Simulation summary

r2SCAN meta-GGA gives ZrNb$_4$ (C2/m, No. 12) a formation enthalpy of 0.07 eV atom⁻¹.
r²SCAN+rVV10 gives Sn$_3$SbTe$_2$ (Immm, No. 71) a formation enthalpy of -0.17 eV atom⁻¹.
r²SCANh gives CaMo$_2$O$_7$ (P2$_1$, No. 4) a formation enthalpy of -2.35 eV atom⁻¹.
r²SCAN+rVV10 gives Na$_3$W$_2$O$_7$ (Cmc2$_1$, No. 36) a formation enthalpy of -2.31 eV atom⁻¹.
r2SCAN meta-GGA gives ThScRu$_4$ (F-43m, No. 216) a formation enthalpy of -0.29 eV atom⁻¹.
r2SCAN meta-GGA gives CuFe$_4$AlS$_8$ (F-43m, No. 216) a formation enthalpy of -0.58 eV atom⁻¹.
r²SCAN+rVV10 predicts that Tl2PbTe3 (P-3m1) has a formation enthalpy of -0.29 eV atom⁻¹.
r²SCAN+rVV10 predicts that ordered CuSe$_{0.5}$S$_{0.5}$ (P-4m2, No. 115) has a formation enthalpy of -0.23 eV atom⁻¹.